orthorhombic YF3 (010) [Pnma] was studied in r²SCAN+rVV10, where its electron affinity E_ea calculated with a semilocal XC functional equals 0.95 eV and its ionization potential (semilocal DFT) equals 9.67 eV. The (101) surface of TiV47Ga15BC16 [Pm] was studied in r²SCAN, where its γ_surf equals 2.27 J/m². Within r²SCAN+rVV10, Mg1 Te1 [F-43m] is found to have a ΔE_f of -1.03 eV atom⁻¹. When Mg1 Te1 (wurtzite (B4), P63mc) is measured, the formation enthalpy is -208 kJ/mol, or -1.08 eV/atom (298 K). Within r²SCAN, CsTa34S4 [P4/mmm] is found to have a magnetic moment per atom of 0.00 μB per atom. Within r²SCAN+rVV10, Ba5Bi2O2 [P4/mmm] is found to have a ΔE_f of -1.93 eV atom⁻¹. Within r²SCAN, O1 Ti1 [Pm-3m] is found to have a modulus of rigidity (G) of 65 GPa and an elastic modulus of 178 GPa. Within r²SCAN+rVV10, Mg1 Ni1 P2 S6 [P21] is found to have a sliding energy barrier of 1.20 meV Å⁻². Within r²SCAN, ordered Rb0.5Li0.5Ba0.5Ca0.5H3 [R3] is found to have a ΔE_f of -0.49 eV atom⁻¹. Within r²SCAN, Ba1 O6 Pa2 [P-31m] is found to have a calculated lowest direct bandgap of 3.93 eV. Within r²SCAN, Hf5 O13 Y2 [P1] is found to have a modulus of rigidity (G) of 91 GPa and an elastic modulus of 238 GPa. Within r²SCAN, La1 O4 Ta1 (100) [Pbca] is found to have a γ_surf of 1.06 J/m². The (10-11) surface of Ta4MnAl7 [R-3m] was studied in r²SCAN, where its γ_surf equals 1.97 J/m².